| crystal | symmetry | system | functional | remark | result |
|---|---|---|---|---|---|
| amorphous In-Ga-Zn-O (In:Ga:Zn = 2:3:1) | - | Ga atom (bonded to 4 O; 3.34 Å from the defect) at interstitial H (charge +1; as a hydroxyl; nearest metals Ga at 2.3 Å, Ga at 2.5 Å, Ga at 2.5 Å, Ga at 2.9 Å and Zn at 3.0 Å) | HSE06 on r²SCAN geometries | such values missed their lab check; a learned potential made the glass; includes a lasting rearrangement of the glass | C_Q(⁷¹Ga) 12.9 MHz |
| Ge | Fd-3m | ordered alloy with Si on 1 of 32 Ge sites, neutral Ge31Si cell of symmetry I-43m, in tension along [111], other stresses relaxed | HSE06 on r²SCAN geometries | not checked against measurements; a rough estimate, from a coarse k-mesh; earlier instabilities weren't tested | theoretical tensile strength (estimated at the strain of the r2SCAN stress peak) 15.1 GPa |
| fluorinated monoclinic HfO2(-111), with 18.3 F per nm² | - | recoil ejection of O from the surface, kick along the outward normal to the O atom, which has 4 O-Hf bonds to the surface and lies 2.94 Å below the highest atom, 1.31 nm² cell at 0 K, one trajectory after a recoil of 18.95 eV | r²SCAN molecular dynamics | - | outward z-displacement of O at time 48.35 fs 3.51 Å; outward z-displacement of O at time 66.13 fs 4.01 Å; outward z-displacement of O at time 89.08 fs 4.51 Å; outward z-displacement of O at time 115.1 fs 5.01 Å; outward z-displacement of O at time 142.24 fs 5.52 Å |
| α-quartz SiO<sub>2</sub>(10-10) with 7.6 vicinal silanols per 100 Å² | - | etch step (*O)3Si(OH) + HF(g) + H2O(g) → (*O)3SiF + H2O(g) + H2O(g) (HF replacing OH, with H2O as the proton's relay), A<sub>cell</sub> = 1.31 nm² | HSE06-D3(BJ)//r²SCAN+rVV10 | - | calculated gap between the highest occupied and lowest unoccupied levels of the thin slab before reaction, including surface states 7.54 eV; highest occupied level of the slab relative to the vacuum level before reaction -9.41 eV; E<sub>LUMO</sub> − E<sub>vac</sub> of the slab before reaction -1.87 eV; calculated band gap E<sub>g</sub> of the thin slab after reaction (surface states included, any gas-phase product removed) 7.42 eV; top of the slab's occupied states relative to vacuum at the end of the step, with any evolved gas removed -9.28 eV; slab LUMO energy vs. vacuum after reaction, with any gas-phase product removed -1.86 eV |
| HBr/Cu<sub>2</sub>O(111) (7.3 molecules nm⁻² adsorbed on the clean surface) | - | 1.24 nm² slab cell | r²SCAN+rVV10 | a rebuilt layer, which a real surface needn't reach | initial mean Bader charge of surface Cu later bonded to 1 added Br 0.48 e; mean Bader charge of surface Cu bonded to 1 added Br, after modification 0.49 e; mean length of the intact back bonds to Cu, O before the modification (surface Cu bonded to 1 Br of the added atoms) 2.363 Å; mean length of the intact back bonds to Cu, O after the modification (surface Cu bonded to 1 Br of the added atoms) 2.491 Å |
| cubic zinc telluride | - | tellurium-site oxygen (OTe), 1×10²⁰ cm⁻³ neutral defects, O displaced from the lattice site after relaxation | HSE06 (partly with r²SCAN force constants) + T-matrix and Boltzmann transport | the same calculation in r2SCAN missed its lab check | ⟨τ<sub>ph</sub>-def⁻¹⟩ at 0.5 THz (IFC perturbation only) 0.40 ns⁻¹; ⟨τ<sub>ph</sub>-def⁻¹⟩ at 1 THz (IFC perturbation only) 25 ns⁻¹; ⟨τ<sub>ph</sub>-def⁻¹⟩ at 1.5 THz (IFC perturbation only) 46 ns⁻¹; ⟨τ<sub>ph</sub>-def⁻¹⟩ at 2 THz (IFC perturbation only) 79 ns⁻¹ |
| baddeleyite (zirconium oxide) | - | zirconium-site palladium (PdZr), μ<sub>tot</sub>(q = -3) = 1 μB, μ<sub>tot</sub>(q = -4) = 0 μB | HISS | it has rearranged away from the named sites; a lower electronic state was found; the host also self-traps holes; such values missed their lab check | vertical emission energy for radiative capture of a hole by the defect in charge state -4 3.53 eV |
| bare 4H-SiC(11-20) surface | - | etch step CHF3(g) → CF2 (on 1 C and 1 Si) + F (on 1 Si) + H (on 1 C) (CHF3 breaking its C-F bond), 1.07 nm² slab cell | HSE06-D3(BJ)//r²SCAN+rVV10 | not checked against measurements | adsorption energy before reaction (negative if bound) -0.40 eV; energy of the product relative to the separated reactants -3.08 eV |
| Mo(110) (clean surface) | - | ordered monolayer of the carboxylic acid C12H22O2 (R-COOH → RCOO* + ½ H2, R = undec-10-enyl), areal density 4.09 nm⁻², 2-molecule supercell | rev-vdW-DF2 | this kind of calculation missed its lab check; such tilts were far too large; a carboxylate has bent over, and binds through its carbon too | tail tilt ⟨θ⟩ from the surface normal 45 degrees |
| diffusion of manganese along a Σ7 (321)[-111] symmetrical tilt grain boundary in face-centered cubic copper | - | - | RPBE | the same calculation in r2SCAN missed its lab check | relative energy of substitutional Mn, referenced to the most stable Mn state there 0.00 eV; energy difference between the substitutional Mn–vacancy pair on Cu sites and the most stable state of Mn there 0.23 eV; energy of the Mn interstitial/interstitialcy relative to the lowest-energy Mn configuration there 0.42 eV |
| adsorbed H<sub>2</sub> on Ru(0001) with preadsorbed PF<sub>3</sub> at 2.9 per nm² | - | slab cell with a surface area of 1.02 nm² | r²SCAN+rVV10//rev-vdW-DF2 | the same calculation in rev-vdW-DF2 missed its lab check on clean surfaces; it may split as it lands | adsorption energy difference from the bare surface (positive if weaker) -0.01 eV |
| bare Al(111) | - | ordered monolayer of the alkyne C12H5F17 (R-C≡CH → RCC* + ½ H2, R = 1H,1H,2H,2H-perfluorodecyl), 2.9 molecules per nm², 1 per cell | rev-vdW-DF2 | this kind of calculation missed its lab check; such tilts were far too large | inclination of the molecular tails to the surface normal 46 degrees |
| rutile stannic oxide | P4<sub>2</sub>/mnm | complex of tin-site indium and tin-site niobium (InSn–NbSn), charge +1, spin 1/2, about Cs symmetry, nucleus: Sn with 6 O at 2.05 to 2.11 Å, 4.9 Å from the atom with the most spin, mean of 2 alike | DFT-HSE06 | the isotropic part lacks core polarization | smallest-magnitude ¹¹⁹Sn A-tensor principal component 11.6 MHz; principal ¹¹⁹Sn hyperfine coupling constant of intermediate magnitude 13.5 MHz; principal ¹¹⁹Sn hyperfine coupling constant of largest magnitude 13.5 MHz |
| non-crystalline In-Ga oxide of metal composition In:Ga = 3:1 | - | O atom (bonded to 2 In and 1 Ga at 1.86 to 2.16 Å), quenched structure 7, no defects | HSE06 on r²SCAN geometries | such values missed their lab check; a learned potential made the glass | oxygen-17 quadrupolar coupling C_Q 4.76 MHz |
| AlN(10-10), with one NH2 on each top Al and one H on each top N | - | band of the rock of NH2 bonded to Al and Mo (one mode per cell) at the reacting site after the step N-H* + MoO2Cl2 → N-MoO2Cl* + HCl, 0.9 nm² cell | DFT-PBEsol | the product may have lower forms; less sure, as it couples to atoms that were held | harmonic normal-mode frequency 598 cm^-1 |
| SiHF<sub>3</sub>* → SiHF<sub>2</sub>* + F* on Co/Si-terminated CoSi<sub>2</sub>(110) | - | - | harmonic transition-state theory on r²SCAN+rVV10//rev-vdW-DF2 | the same calculation in rev-vdW-DF2 missed its lab check on barriers; it probably has a faster way to split | base-10 logarithm of the forward reaction rate constant in s⁻¹ at 200 °C 2.2; base-10 logarithm of the forward reaction rate constant in s⁻¹ at 300 °C 3.8; base-10 logarithm of the forward reaction rate constant in s⁻¹ at 400 °C 4.9; log10 k<sub>b</sub> (s⁻¹ per site, unit coverages) at 300 °C -0.3; log₁₀ of the surface reaction probability per collision from the gas phase at 300 °C -9.1 |